Na3Mn2ZrTe6 (C2/m) / r²SCAN+rVV10 / electronic density of states N(EF) with SO coupling: 0.36 per eV per atom
yttrium magnesium gallium sulfide YMgGaS4 (Imma, no. 74) / r2SCAN / density of states effective mass for electrons: 0.23 m0 / effective DOS Nc (T = 300 K): 2.8e+18 cm^-3 / ΔE to next CB: 1.28 eV / valence-band hole effective mass: 1.1 m0 / m*_DOS,h: 1.8 m0 / effective density of states in the valence band at 300 K: 6.3e+19 cm^-3